DFT results

crystal & case & method & remark & transition level above valence band of Si0.25Ge0.75 (0/-1) [eV] & transition level above valence band of Si0.25Ge0.75 (0/-2) [eV] \\
\hline
an O vacancy with added NH near the interface of SiO2 on relaxed Si0.25Ge0.75(001) & 0.0 Å into the amorphous SiO2 from interface 1 & HISS & one site in one model; one charge is only metastable; the passivant doesn't stay bonded at the defect; its rebonding leaves an atom further out short of a bond; the same calculation in HSE06 missed its lab check & 3.20 & 1.99 \\